Formula & Space group & Case & Functional & Remark & Result \\
\hline
MgAlGaHfO$_6$ & R3, No. 146 & - & GGA-PBEsol & - & mixing enthalpy with respect to R3 MgGa$_2$HfO$_6$ and R3 MgAl$_2$HfO$_6$ 5.272 meV per atom \\
Pt$_2$STe$_3$ & C2/m, No. 12 & - & r²SCAN+D3(BJ)-ATM+SOC & - & N(E) within ~0.4 eV of E$_F$ 0.258 states/eV per atom \\
Ta$_3$W$_2$Mo & Cmmm, No. 65 & - & TASK & - & N(E) within ~0.4 eV of E$_F$ 0.713 states/eV per atom \\
Au$_7$Al$_3$ & P6$_3$mc, No. 186 & neutral Vac$_{\mathrm{Au}}$ defect (7-fold site), periodic cell with 40 atoms & SCAN+rVV10 & - & N(E) within ~0.4 eV of E$_F$ 0.278 states/eV per atom \\
Sc$_3$PdAg$_2$ & P4/mmm, No. 123 & - & BEEF-vdW & - & N(E) within ~0.4 eV of E$_F$ 0.967 states/eV per atom \\
Mn$_4$Ag$_3$AuCu$_4$Al$_4$ & P$\bar{4}$3m, No. 215 & - & GGA-PBEsol & doubtful & N(E) within ~0.4 eV of E$_F$ 0.354 states/eV per atom; near-E$_F$ spin polarization -21.07 % \\
LaCu$_2$Sb$_2$ & Cmme, No. 67 & - & r²SCAN-L & - & N(E) within ~0.4 eV of E$_F$ 0.290 states/eV per atom \\
Ir$_5$Pt(110) & P4/mmm, No. 123 & t$_{film}$ = 3.8 Å & r²SCAN+SOC & - & calculated band-gap energy 0.00 eV \\
Pt$_4$Pd$_5$Ge$_4$(101) & I4/m, No. 87 & t$_{film}$ = 7.4 Å & HISS & - & N(E) within ~0.2 eV of E$_F$ 0.296 states/eV per atom \\
Hf$_7$ZrN$_8$ & P$\bar{1}$, No. 2 & neutral Vac$_{\mathrm{Hf}}$ defect (site 4 of 4), periodic cell with 32 atoms & r2SCAN meta-GGA & - & N(E) within ~0.4 eV of E$_F$ 0.241 states/eV per atom \\
SbVO$_4$ & I4$_1$md, No. 109 & neutral Va$_{\mathrm{O}}$ defect (next to 1 Sb and 2 V), 24-site supercell, all Δμ = 0 relative to the elemental phases & HSE06 hybrid DFT & doubtful: it includes the strain energy of another functional's geometry & formation enthalpy 3.85 eV \\
tetragonal scheelite BiVO4 & I41/a & S substituting for O, 3.12% S & HSE06 hybrid DFT & - & calculated widest band gap in the vicinity of the Fermi level 2.812 eV; calculated HOMO-LUMO energy gap ΔE$_{HL}$ 2.812 eV \\
Sc$_4$Ru$_3$Si & P4/mmm, No. 123 & neutral Ru$_{\mathrm{Si}}$ defect, periodic cell with 32 atoms & r²SCAN+D3(BJ)-ATM & - & N(E) within ~0.4 eV of E$_F$ 0.537 states/eV per atom \\
SrS$_2$O$_6$ & - & Cl$_{\mathrm{S}}$ defect in a sheet, 25% Cl substitution & HISS & doubtful & electron affinity χ 4.71 eV \\
In$_2$SnMoO$_8$(010) & Cmmm, No. 65 & t$_{film}$ = 10.4 Å & GGA-PBEsol & - & surface energy γ 0.33 J m⁻² \\
ScMnRh$_2$ & Fm$\bar{3}$m, No. 225 & - & PBEsol+DMFT & - & calculated band-gap energy 0.00 eV \\
Cs$_2$WOBr$_2$Cl$_3$ & Fmm2, No. 42 & - & PET-MAD-S 1.6 (machine-learned potential) & - & V/N 31.3 Å³/atom \\
TaCoNi$_2$(100) & I$\bar{4}$m2, No. 119 & t$_{film}$ = 9.1 Å & HSE06 hybrid DFT & - & N(E) within ~0.2 eV of E$_F$ 0.516 states/eV per atom \\
MgYPt2 & Fm-3m & (110) surface, 7.0 Å film & DFT-LDA & doubtful & N(E) within ~0.2 eV of E$_F$ 0.286 states/eV per atom \\
SrCo$_6$S$_8$ & R$\bar{3}$, No. 148 & neutral Vac$_{\mathrm{S}}$ defect (4-fold site), 30-site supercell, all Δμ = 0 relative to the elemental phases & r²SCAN-L & doubtful: it includes the strain energy of another functional's geometry & formation enthalpy 2.40 eV \\
Sr$_2$AgGa$_3$ & Fmmm, No. 69 & Zn$_{\mathrm{Ga}}$ defect (site 1 of 2), 1/18 substitution & HISS & - & N(E) within ~0.4 eV of E$_F$ 0.447 states/eV per atom \\
Sc$_2$S$_2$Te & Immm, No. 71 & - & DFT-LDA & - & conduction-band effective mass 0.75 m₀ \\
Ba4Bi2S & C2/m & (001) surface, 8.4 Å film & HSE06 hybrid DFT & - & surface energy γ 0.38 J m⁻² \\
BaPtTe(11$\bar{2}$0) & P6$_3$/mmc, No. 194 & t$_{film}$ = 9.2 Å & WC & doubtful: it includes the strain energy of another functional's geometry & surface energy γ 0.62 J m⁻² \\